First-principles data

Crystal  Symmetry  Case  Method  Result
monoclinic Na2Sc3Te6  No. 12  spin polarisation off  r²SCAN+rVV10  calculated band gap 0.0 eV
orthorhombic Zr2TiRh3  No. 71  -  DFT (r2SCAN)  modulus of rigidity (G) 64 GPa; E 171 GPa
rhombohedral ZnGaAsS (11-20) surface  No. 160  against: GaAs  band alignment (HSE06, as a correction to r²SCAN+rVV10)  HSE06 CBO vs. GaAs 0.37 eV; hole barrier height Φ_h from GaAs (HSE06) 0.22 eV; barrier height min(Φ_e, Φ_h) from GaAs at the HSE06 level 0.22 eV
Y3Co2Ga9  Immm  -  DFT (r2SCAN)  net spin moment 0.0 μ_B/atom